Simulation summary

compound & symmetry & case & theory & remark & formation enthalpy [eV] \\
\hline
wurtzite gallium phosphide & - & neutral gallium self-interstitial (Ga(i)), 36-atom supercell, Ga-rich conditions & GGA-PBE & doubtful: it includes the strain energy of another functional's geometry & 3.35 \\
RuNi3Si8 & Pm-3m & neutral vacancy on the nickel sublattice (V(Ni)), pure-element reservoirs, 24-atom supercell & r²SCAN & - & 2.46 \\
MgZn5O6 & P3m1 & neutral O vacancy (site 4 of 6), 36-atom cell, from the pure elements & PW91 & - & 4.07 \\
Mo2STe3 & P3m1 & neutral vacancy on the molybdenum sublattice (V(Mo)) (next to 6 Te), pure-element reservoirs, 24-atom supercell & LDA & doubtful: it includes the strain energy of another functional's geometry & 2.91 \\
Mo2TiSi6 & C222 & neutral vacancy on the titanium sublattice (V(Ti)), pure-element reservoirs, 36-atom supercell & GGA-PBE & - & 3.05 \\
InGaTe2 & P-6m2 & neutral Ga vacancy, 32-atom cell, from the pure elements & LDA & doubtful: it includes the strain energy of another functional's geometry & 1.96 \\
Mg2CdZnS4 & R3m & neutral S vacancy (next to 3 Mg and 1 Zn), 32-atom cell, from the pure elements & vdW-DF2 & doubtful: it includes the strain energy of another functional's geometry & 3.98 \\
Al4Ba & I4/mmm & neutral vacancy on the barium sublattice (V(Ba)), 45-atom supercell, Al-rich conditions & PBE+D3(BJ) & doubtful: it includes the strain energy of another functional's geometry & 2.46 \\
AlB2As2P & P3m1 & neutral antisite boron on the phosphorus sublattice (B(P)) (site 1 of 2), pure-element reservoirs, 48-atom supercell & GGA-PBEsol & - & 2.21 \\
Cu2InScO4 & P-3m1 & neutral Cu vacancy, 32-atom cell, from the pure elements & SevenNet-0 (machine-learned potential) & - & 0.84 \\
Si5C3Ge2 & P3m1 & neutral vacancy on the carbon sublattice (V(C)) (site 2 of 3), pure-element reservoirs, 30-atom supercell & AM05 & doubtful: it includes the strain energy of another functional's geometry & -1.61 \\
covellite copper(II) sulfide & P63/mmc & neutral antisite copper on the sulfur sublattice (Cu(S)) (5-fold site), 36-atom supercell, Cu-rich conditions & GGA-PBEsol & - & 3.09 \\
NbZr3C4 & R-3m & neutral vacancy on the zirconium sublattice (V(Zr)) (site 1 of 2), pure-element reservoirs, 32-atom supercell & GGA-PBE & - & 7.96 \\
MoW3SSe7 & P3m1 & neutral molybdenum self-interstitial (Mo(i)), pure-element reservoirs, 36-atom supercell & GGA-PBE & doubtful: it includes the strain energy of another functional's geometry & 3.94 \\
Nb3TaP4 & Pm & neutral vacancy on the niobium sublattice (V(Nb)) (site 2 of 3), pure-element reservoirs, 32-atom supercell & PET-OMat-S (machine-learned potential) & - & 2.49 \\
wurtzite cadmium selenide & P63mc & neutral vacancy on the selenium sublattice (V(Se)), 36-atom supercell, Cd-rich conditions & PET-OMat-S (machine-learned potential) & - & 1.43 \\